With PET-OMat-S (machine-learned potential), we obtain for TlCoCl3 (P6_3/mmc) (remark: without LO-TO splitting) a highest Γ-point phonon frequency of 254 cm⁻¹.